DFT results

CsPbBr2Cl (P4/mmm, #123)
functional: DFT-LDA
remark: doubtful: the cell and its end members may not have kept one structure
energy of mixing from CsPbBr3 and CsPbCl3 in the Pm-3m structure: 0.974 meV/atom